First-principles data

Calculations on In5Se (indium selenide) (C2/m, monoclinic) with r²SCAN yield a bulk modulus of 33 GPa.